HSE06 defect energies in mass action predicts that 4H-SiC:Al ([Al] = 10^20.1 cm⁻³, growth temperature 2100 °C, anion share 1) has a log₁₀ of the hole density in cm⁻³ of 19.06, a log₁₀(compensating charge density/cm⁻³) of 17.04 and a supersaturation of the dopant of -0.0848 eV.
r²SCAN gives phosphorus-doped ZnTe with a dopant concentration of 10^18.8 cm⁻³, grown at 1000 °C and anion share 0.3 a log₁₀ of the hole density in cm⁻³ of 18.83 and a log₁₀(compensating charge density/cm⁻³) of 13.02.